Calculated properties

We ran ωB97M-V//r2SCAN+rVV10 on benzaldehyde adsorbed on amorphous SiO₂ with 4.1 OH per 100 Å² of surface (1.45 nm² cell) (remark: not checked against measurements; one patch of a glass that a learned potential made; the slab has a lower form) and found that its molecular adsorption energy (negative if bound) is -1.31 eV.